DFT results

InGa2AlO6 (No. 146), neutral point defect V_Ga (site 2 of 2), 40-atom cell by DFT-PBE => average outward relaxation of the first-neighbor shell around the defect 0.190 Å, maximum change in position of a host atom 0.432 Å